Computed values

* methylated amorphous SiO$_2$ with 2.8 × 10¹⁴ Si-CH$_3$/cm² and 1.4 × 10¹⁴ OH/cm² (SiOCH model), reaction [C4H12NSi]* + Ru(tmm)(CO)3 → [C4H12NSi]Ru(tmm)(CO)2* + CO (Ru(tmm)(CO)3 = tricarbonyl(trimethylenemethane)ruthenium) at a full inhibitor layer of bis(dimethylamino)dimethylsilane (bound by SiMe2(NMe2)2 + H* → SiC4H12N* + C2H7N; 0.7 per nm²), cell footprint 1.45 nm², gas pressure set to 10 Pa: transition-state theory on optB88-vdW//r²SCAN+rVV10 (remark: not checked against measurements; an unconfirmed saddle; one patch of a glass that a learned potential made; the slab may have a lower form; with estimated vibrations) Arrhenius activation energy of the reaction from the adsorbed state at 250 °C 1.95 eV, log10 of the rate constant from the adsorbed state in s⁻¹ at 250 °C -5.7, decadic logarithm of the reverse reaction rate constant, k in s⁻¹, at 250 °C 5.3, log10 γ (γ = reaction probability per collision) at 250 °C -16.7
* orthorhombic Hf$_5$Pd$_9$P$_7$ in Amm2, no. 38, r²SCAN geometry, a < c < b setting: r²SCAN + Boltzmann transport with a constant mean free path (remark: this method missed its lab check; the bands' parts of the mean Hall coefficient nearly cancel, so unequal scattering could change even its sign; so anisotropic that a polycrystal's value can lie far from the mean) Hall carrier density at 295 K from the absolute value of the average Hall coefficient 1.52 ×10²² cm⁻³, Hall mobility μ$_H$ at 295 K per nanometer of mean free path 0.755 cm²/Vs
* gas-phase reaction La(OMe)3 + NH3 → La(NH2)(OMe)2 + MeOH: transition-state theory on ωB97M-V (remark: not checked against measurements; the saddle lies below the separated products; the reactants first form a complex; the barrier from the reactants' complex may be much higher) log10 of the rate per molecule in s⁻¹ at a co-reactant partial pressure of 100 Pa and 200 °C -1.7, log10 of the rate per molecule in s⁻¹ at a co-reactant partial pressure of 100 Pa and 300 °C -0.1, log10 of the rate per molecule in s⁻¹ at a co-reactant partial pressure of 100 Pa and 400 °C 1.1
* PhSH adsorbed on bare RuO2(110), coverage 0.85 × 10¹⁴ cm⁻², molecular state: vdW-DF2 (remark: at best metastable, as a reacted form is lower in r2SCAN+rVV10) min. d(S–Ru), adsorbate S to surface Ru 2.56 Å
* P42/nmc tetragonal ZrO$_2$, Yb on 12.5% of cation sites, compensating O vacancies on 3.12% of O sites, zero stress, one Zr$_{28}$Yb$_4$O$_{62}$ special quasirandom structure (SQS): PBEsol (remark: not checked against measurements) shortest pseudocubic lattice parameter 5.097 Å, length of the middle pseudocubic axis 5.104 Å, largest of the three pseudocubic cell lengths 5.134 Å
* CH$_3$CN(ads) on the mixed Ni–Si termination of NiSi(010) (unit cell edges b < a < c): detailed balance with unit sticking on r²SCAN+rVV10//rev-vdW-DF2 (remark: the same calculation in rev-vdW-DF2 missed its lab check on binding energies) desorption rate constant at 200 °C, log10(k/s⁻¹) -3.9, desorption rate constant at 300 °C, log10(k/s⁻¹) -0.3, desorption rate constant at 400 °C, log10(k/s⁻¹) 2.2
* gaseous WF6(PMe3), name: hexafluoro(trimethylphosphine)tungsten: ωB97X-D3(BJ) Hirshfeld charge of the tungsten atom 0.82 e, lowest Hirshfeld (stockholder) charge at any one fluorine centre -0.21 e, maximum Hirshfeld atomic charge q$_{max}$(F) -0.20 e, Hirshfeld charge on the trimethylphosphine ligand 0.41 e
* heavily doped Ge (Fd-3m) with As substituting for 0.463% of the host atoms (2.0×10²⁰ cm⁻³), periodically repeated neutral dopants, lattice constants fixed at the undoped r2SCAN values, no SOC, L-point conduction band edge: TASK on r²SCAN geometries (remark: the same calculation in HSE06 missed its lab check) absorption-edge blueshift of the pristine host in the rigid-band approximation (RBA) at equivalent electron doping 0.299 eV, m*$_e$,opt of the undoped host in the RBA at matched carrier density 0.140 m0, unscreened plasma frequency ħω_p (rigid-band model of the undoped host, same electron density) 1.41 eV
* transition state of the gas-phase oxidative addition Mo(CH2CHCH2)Cp(CO) + CH3OH → MoH(CH2CHCH2)(CH3O)Cp(CO), singlet PES: ωB97X-D3(BJ) breaking oxygen–hydrogen bond distance 1.49 Å, Mayer bond order for the O-H bond being cleaved 0.21, incipient Mo–O bond distance 2.17 Å, Mayer bond order (MBO) of the Mo–O bond being formed 0.55, incipient Mo–H bond distance 1.68 Å, Mayer bond order (MBO) of the Mo–H bond being formed 0.58
* bare Mo(110), surface Mo atom (bonded to 10 Mo, and to 2 N of the adsorbate; level with the adsorbate-free surface's top heavy atom; one of 2 alike) beside reacted N2O (split into N2 (on Mo) and O (on Mo)), coverage 0.89 per nm²: r²SCAN+rVV10 (remark: other products may be lower) d$_{min}$(Mo–Mo) 2.65 Å, longest Mo-Mo bond distance 3.22 Å, length of the shortest molybdenum–nitrogen bond to the adsorbate 2.18 Å, length of the longest molybdenum–nitrogen bond to the adsorbed species 2.22 Å
* IrH(PF$_3$)$_2$⁻ formation through loss of neutral PF$_3$ in DEA to gaseous IrH(PF$_3$)$_3$: B2GP-PLYP-D3(BJ)//ωB97X-D3(BJ) (remark: not checked against measurements) thermochemical threshold at 0 K 0.11 eV
* tetragonal niobium monophosphide (NbP) in I4$_1$md, no. 109, isolated [100] nanowire with a diameter of 1.21 nm, made, 24-atom Nb$_{12}$P$_{12}$ repeat unit, axial transport at 300 K: r2SCAN (remark: not checked against measurements; magnetic here, unlike the bulk, perhaps spuriously) ballistic Landauer conductance at μ − E$_F$ = -0.2 eV 4.32 G₀, ballistic Landauer conductance at μ − E$_F$ = -0.1 eV 5.77 G₀, ballistic Landauer conductance at μ − E$_F$ = +0.1 eV 6.74 G₀, ballistic Landauer conductance at μ − E$_F$ = +0.2 eV 6.54 G₀
* (100)-oriented Si$_{0.5}$Ge$_{0.5}$ in the 2×1 dimer reconstruction with one chemisorbed H at every dimer atom, O atom (in C4H12HfO4; bonded to C and Hf; O-C 1.40 Å, O-Hf 1.95 Å) of reacted Hf(OMe)4 (inserted into a surface Ge-Si bond), at a coverage of 0.82/nm²: r²SCAN+rVV10 (remark: one random arrangement of the alloy; other products may be lower) height relative to the topmost heavy atom of the surface before adsorption 3.1 Å
* GaO + Br channel of gas-phase GaOBr dissociation: PBE0-D3(BJ)//ωB97X-D3(BJ) (remark: not checked against measurements) BDE(0 K) 3.12 eV
* Al in Fm-3m, O trapped at a vacancy, O next to 3 Al: r²SCAN+rVV10 on rescaled r²SCAN geometries (remark: not checked against measurements) binding energy of interstitial oxygen to the vacancy excluding ZPE (positive for attraction) 0.13 eV, O–vacancy binding energy (relative to interstitial O, positive for attraction, with r2SCAN ZPE correction) 0.12 eV
* gas-phase reaction Ru(EtCp)2 + Si(NH2)4 → Ru(NHSi(NH2)3)(EtCp) + EtCpH, second reactant: a molecular model of an amino group; surface modeled: silicon nitride; EtCpH: 1-ethylcyclopentadiene: ωB97X-D3(BJ) (remark: another of the model's groups binds in the highest saddle, which may lie too low) activation entropy at 298 K and 1 bar relative to the separated reactants on the singlet surface -189.3 J/(mol K), ZPE(TS) − ΣZPE(isolated reactants) for the singlet path -8.5 kJ mol⁻¹